DFT results

bixbyite-phase Y2O3(111) after hydroxylation, with 3.1 OH/nm² in bridging positions, reacted HCOOH (split into CHO2 (on Y) and H (on O)), adsorbed at a surface density of 0.52 × 10¹⁴ per cm² / r2SCAN on r2SCAN+rVV10 geometries (remark: other products may be lower) / vacuum level (VL) shift due to the adsorbate, referenced to the adsorbate-free surface: 0.07 eV
amorphous HfO2 surface with OH at an areal density of 6.7 nm⁻², intact adsorbed SiI4, adsorbed at a surface density of 0.84 × 10¹⁴ per cm² / r2SCAN on r2SCAN+rVV10 geometries (remark: one small patch, and a learned potential made the glass; at best metastable, as a reacted form is lower) / vacuum level (VL) shift due to the adsorbate, referenced to the adsorbate-free surface: 1.57 eV
H-terminated Si(111) (one H per top-layer Si atom), reacted SiH2 (turned into SiH3 (with H from the slab, on Si)), adsorbed at a surface density of 0.87 × 10¹⁴ per cm² / r2SCAN on r2SCAN+rVV10 geometries (remark: other products may be lower) / vacuum level (VL) shift due to the adsorbate, referenced to the adsorbate-free surface: 0.00 eV
bare GaN(10-10), adsorbed product of the step H2 → H* + H* (H2 dissociates at a bond to H), coverage 1.01 per nm² / r2SCAN on r2SCAN+rVV10 geometries (remark: the product may have lower forms) / vacuum level (VL) shift due to the adsorbate, referenced to the adsorbate-free surface: -0.05 eV